Calculated properties

According to rev-vdW-DF2, the band of the Al-N stretch of NH2 bonded to Al (2 modes per cell) at the reacting site before the step N-H* + SiMe3(NMe2) → N-SiMe3* + HNMe2 on AlN(10$\bar{1}$0) surface with each top-layer Al capped by one NH$_2$ and each top-layer N by one H (0.9 nm² per periodic cell) has an intensity-weighted band centre (harmonic) of 707 cm^-1.

According to LAK with a full core hole on r²SCAN geometries, an O atom (of a hydroxyl; neighbours Zn at 2.10 Å (which has 4 O), In at 2.24 Å (6 O), In at 2.30 Å (6 O); H at 0.984 Å; 0.98 Å from the defect) at interstitial H (charge +1; as a hydroxyl; nearest metals Zn at 2.4 Å, Zn at 2.4 Å, In at 2.5 Å, In at 2.6 Å and In at 2.7 Å) in amorphous In-Ga-Zn-O (In:Ga:Zn = 2:1:3) (1 eV broadening, energies calibrated against the measured ZnO peak) (remark: such values missed their lab check; a learned potential made the glass) has an onset energy of the oxygen K-edge NEXAFS spectrum at the 0.25 Mb level of 533.66 eV, a centre of gravity of the oxygen K-edge X-ray absorption spectrum over 528–548 eV of 539.20 eV, a position of the 1st of 2 absorption peaks at the O K edge of 536.6 eV and an O K-edge photoabsorption peak location (no. 2 of 2) of 538.1 eV.

According to PBEsol + non-self-consistent spin-orbit coupling on rescaled r²SCAN geometries, a freestanding 1.88-nm-thick (112)-oriented thin film of Al$_3$Hf (I4/mmm, No. 139) (D0₂₂ (tI8) phase, 8-atomic-layer film, temperature 300 K, current flowing along [11$\bar{1}$]) (remark: not checked against measurements) has a G$_{ball}$/W (ΔE$_F$ = -0.2 eV) of 8.72 G₀/nm, a G$_{ball}$/W (ΔE$_F$ = -0.1 eV) of 7.97 G₀/nm, a G$_{ball}$/W (ΔE$_F$ = +0.1 eV) of 8.38 G₀/nm and a G$_{ball}$/W (ΔE$_F$ = +0.2 eV) of 7.70 G₀/nm.

According to r²SCAN+rVV10, Pd2 supported on trimethylsilylated α-cristobalite SiO$_2$(101) with OSiMe3 and OH surface densities of 2.4 and 2.4 nm⁻², respectively (most stable cluster geometry obtained, surface reaction not included) (remark: this method missed its lab check; may include a change of the surface itself; an atom lies within the surface; rests on an intact structure that is metastable against reacting with the surface; this method wrongly makes the bulk metal magnetic) has an energy per atom relative to the bulk metal of 2.42 eV.

According to rev-vdW-DF2, loss of one H atom from adsorbed CHOH to the surface, forming COH* and H*, on Al-terminated NiAl(100) (remark: this method missed its lab check) has an intrinsic activation energy of the surface step, from the adsorbed reactant of 1.37 eV.

At the r²SCAN+rVV10 level, the reaction Ga-O + H2O → Ga-OH + H-O of one molecule with one Ga-O bond in InGaZnO$_4$ with an amorphous structure (before adsorption, representative 1.84 Å Ga–O bond, attacked Ga with 4 O neighbours, leaving O with 2 Ga + 1 Zn neighbours at 118°, 122° to the bond) (remark: a learned potential made the glass) shows a net charge on the attacked Ga by Bader partitioning of 1.86 e and a Bader effective charge of the departing O atom of -1.28 e.

According to DFT-r2SCAN, Mn substituting for Ti at the coincidence interface of C54 TiSi2(001) with Si-terminated 3C-SiC(111) (substituting for Ti 1.2 Å from the interface plane, one solute atom per 0.59 nm², matched at 3:7 surface cells, rotated by 10.7°, SiC strained by 1.6% and 1%, with a the shortest axis and c the longest) (remark: not checked against measurements; an idealized interface, with no sites tried inside the SiC) has a segregation energy E$_{seg}$ (zero: solute substituting in bulk TiSi$_2$, negative: bound) of -0.76 eV.

According to TASK, interstitial O atom in the vicinity of the a-HfO$_2$/a-Al$_2$O$_3$ interface (d = 1.5 Å from interface 1 into a-Al$_2$O$_3$, bonding: 2 O (q = +2), 2 Al + 1 Hf (q = -2)) (remark: one site in one model; a metastable level in HSE06; not converged with the cell's size; the same calculation in HSE06 missed its lab check) has a defect level (0/-1) above E$_V$ of a-HfO$_2$ of 1.72 eV.